Computed values

| compound | symmetry | system | functional | result | experiment |
|---|---|---|---|---|---|
| Rb4PtPdF12 | R-3m | (0001) in-plane biaxial strain of -0.8% | DFT-PBE | volume 19 A^3/atom | - |
| ScSe | F-43m | - | PBE+D3(BJ) | density ρ 3.855 g/cc; mean distance to the closest neighbouring atom 2.588 Å; lattice parameter a 5.977 Å; closest interatomic contact involving scandium 2.588 Å | - |
| ordered Zn0.5Cd0.5Se | P3m1 | +3.6% biaxial strain in (0001), no Poisson relaxation | DFT-PBE | conduction-band effective mass 0.06 m_e | - |
| Pb2ZrTaO6 | P4/mmm | -1.5% biaxial strain in the (001) plane | DFT (r2SCAN) | volume 14 A^3/atom | - |
| Ge2As2Te5 | P-3m1 | - | DFT (LDA) | volume 26 A^3/atom | - |
| BaZrFe4P4 | C2/m | (100) in-plane biaxial strain of -0.8% | DFT-PBE | lattice parameter a 10.88 Å; b 3.816 Å; unit cell dimension c 7.723 Å; density ρ 6.354 g/cc; mean distance to the closest neighbouring atom 2.344 Å; shortest Zr–neighbor distance in the first coordination shell 2.986 Å | - |
| In2TeSe | R3m | - | optB88-vdW | volume 34 A^3/atom | - |
| MnCo | Amm2 | - | DFT (LDA) | net magnetization 0.0 μB per atom | - |
| ZrSe2 | P42/nmc | - | r²SCAN+D3(BJ) | energy relative to the P21/c phase 187.6 meV/atom | - |
| Sc3TiN4 | Pm-3m | - | DFT (LDA) | bulk elastic modulus 250 GPa | - |
| PtFe5 | P-3m1 | - | DFT-PBEsol | near-Fermi-level density of states (DOS, window half-width ≈ 0.2 eV) 1.134 states/eV per atom; spin polarization ratio near the Fermi energy -41.16 %; highest spin moment of any atom 2.727 μB | - |
| cubic Cs3Sb | Fm-3m | - | mBJ | computed E_g 1.6 eV | band gap 1.6 eV (DO3) |